DFT results

When an O atom (bonded to 3 In; 3.23 Å from the defect) at an O vacancy (charge 0; the missing O was bonded to 2 In and 2 Zn; nearest metals In at 1.6 Å, In at 1.9 Å, Zn at 2.4 Å, Zn at 3.1 Å and Ga at 3.6 Å) in amorphous InGaZnO4 of low density (5.53 g/cm³) is calculated with HSE06 on r²SCAN geometries (remark: such values missed their lab check; a learned potential made the glass), the ¹⁷O quadrupolar coupling constant C_Q is 4.15 MHz.
We ran B2GP-PLYP-D3(BJ)//ωB97X-D3(BJ) on gaseous ZnMe(iBu) (name: isobutyl(methyl)zinc) and found that its VIE is 8.82 eV.